With GGA-PBEsol, we obtain for K2LaNb5O15 [P4/mbm] (-2.4% biaxial strain in the (001) plane) a frequency of the lowest Γ-point optical mode (negative values denote imaginary frequencies) of -230.1 cm⁻¹, a ⟨ε∞⟩ of 6.019, a directionally averaged long-wavelength refractive index of 2.453 and a linear birefringence (e-ray index minus o-ray index) of 0.087.